First-principles data

Crystal, Space group, Case, Theory, Remark, Result
TiZr₂C₃, "Immm, no. 71", -, DFT-PBEsol, -, electronic DOS in a window of about ±0.2 eV centered on the Fermi energy 0.155 states/eV per atom; Drude plasma energy ħω_p averaged over directions 3.216 eV; directionally averaged resistivity–mean free path product 29.23 10⁻¹⁶ Ω m²
Sn5Pb2Si3, R3m, on the lattice of Sn5Ge2Si3, DFT-PBEsol, -, electronic DOS in a window of about ±0.2 eV centered on the Fermi energy 0.228 states/eV per atom
D019 Co₃W, -, "biaxial ε∥ = -3%, (0001) plane", DFT-HSE06, -, electronic DOS in a window of about ±0.2 eV centered on the Fermi energy 0.191 states/eV per atom; spin polarization P close to the Fermi level -26.06 %; largest atomic spin magnetic moment 1.133 μB
Sn₄NiCo₂, "R3̄m, no. 166", -, DFT-HSE06, -, electronic DOS in a window of about ±0.2 eV centered on the Fermi energy 0.422 states/eV per atom
ZnCo₂ZrHf, "Imm2, no. 44", uniaxial strain ∥ [010]: +0.75%, DFT (LDA), -, electronic DOS in a window of about ±0.2 eV centered on the Fermi energy 0.894 states/eV per atom
Ni₅Ta, "P6̄2m, no. 189", -, r2SCAN+SOC, -, electronic DOS in a window of about ±0.2 eV centered on the Fermi energy 0.761 states/eV per atom
ZrPt2Ag, I4/mmm, -, DFT-HSE06, -, electronic DOS in a window of about ±0.2 eV centered on the Fermi energy 0.303 states/eV per atom; average electron speed at the Fermi level 6.779 10⁵ m/s; G_VRH 83.47 GPa; Young's modulus (Voigt–Reuss–Hill average) 219.3 GPa; c11 258.6 GPa; c12 154.8 GPa
Au₂TaMg, "I4/mmm, no. 139", in the MgTaIr₂ lattice, OFR2, -, electronic DOS in a window of about ±0.2 eV centered on the Fermi energy 0.507 states/eV per atom; average electron speed at the Fermi level 5.288 10⁵ m/s
CaIrGaZn, R3m, -, DFT-r2SCAN, -, electronic DOS in a window of about ±0.2 eV centered on the Fermi energy 0.510 states/eV per atom; average electron speed at the Fermi level 4.998 10⁵ m/s; Drude plasma energy ħω_p averaged over directions 4.701 eV; unscreened plasma energy in the basal plane 5.601 eV; ωp ∥ c 1.885 eV; directionally averaged resistivity–mean free path product 14.73 10⁻¹⁶ Ω m²
FeV₂, "P3̄m1, no. 164", -, DFT (LDA), -, electronic DOS in a window of about ±0.2 eV centered on the Fermi energy 0.613 states/eV per atom
TiHfSe₄, "P2/m, no. 10", "biaxial ε∥ = -2%, (100) plane", DFT (LDA), -, electronic DOS in a window of about ±0.2 eV centered on the Fermi energy 0.271 states/eV per atom; E_strained − E_unstrained 8.201 meV per atom; average in-plane stress (σxx + σyy)/2 (tensile > 0) -2.992 GPa
AuCdAs, P3m1, -, LDA+SOC, -, electronic DOS in a window of about ±0.2 eV centered on the Fermi energy 0.420 states/eV per atom; average electron speed at the Fermi level 7.920 10⁵ m/s
Ga₄Co₃V, "P4/mmm, no. 123", -, DFT-HSE06, -, electronic DOS in a window of about ±0.2 eV centered on the Fermi energy 0.280 states/eV per atom; G_VRH 96.30 GPa; Young's modulus (Voigt–Reuss–Hill average) 247.3 GPa; c11 320.6 GPa; c12 112.4 GPa; c13 153.4 GPa
SrBaSb₂As₂, "Pm, no. 6", -, DFT-r2SCAN, doubtful, electronic DOS in a window of about ±0.2 eV centered on the Fermi energy 0.271 states/eV per atom
SrMgZnGa2, I-4m2, -, r2SCAN+D3(BJ), -, electronic DOS in a window of about ±0.2 eV centered on the Fermi energy 0.373 states/eV per atom
Ag₄CdCa, "F4̄3m, no. 216", -, WC, -, electronic DOS in a window of about ±0.2 eV centered on the Fermi energy 0.504 states/eV per atom
In₄AsSb₃, "R3m, no. 160", in the In₄PSb₃ lattice, MS-PBEl, -, electronic DOS in a window of about ±0.2 eV centered on the Fermi energy 0.037 states/eV per atom
Ir₂HfSc₂, "P3̄m1, no. 164", "+2.25% strain along the [112̄0] axis, no transverse cell relaxation", rev-vdW-DF2, -, electronic DOS in a window of about ±0.2 eV centered on the Fermi energy 0.606 states/eV per atom
Ga2PSb, C2/m, -, DFT-r2SCAN, -, electronic DOS in a window of about ±0.2 eV centered on the Fermi energy 0.398 states/eV per atom; average electron speed at the Fermi level 9.518 10⁵ m/s
Mo₂W₄NbTa, "P4̄m2, no. 115", -, r2SCAN+D3(BJ), -, electronic DOS in a window of about ±0.2 eV centered on the Fermi energy 0.391 states/eV per atom
Ge₂SSe₂Te, "P3m1, no. 156", -, r2SCAN+rVV10, -, electronic DOS in a window of about ±0.2 eV centered on the Fermi energy 0.398 states/eV per atom
AlLi₂Ca₃, "P4/mmm, no. 123", -, DFT-HSE06, -, electronic DOS in a window of about ±0.2 eV centered on the Fermi energy 0.569 states/eV per atom
Mn₄S₃Te, "Cm, no. 8", -, rVV10, not the ground state, electronic DOS in a window of about ±0.2 eV centered on the Fermi energy 0.614 states/eV per atom; spin polarization P close to the Fermi level -57.47 %; largest atomic spin magnetic moment 4.346 μB
In2S, Cmcm, -, DFT-HSE06, -, electronic DOS in a window of about ±0.2 eV centered on the Fermi energy 0.150 states/eV per atom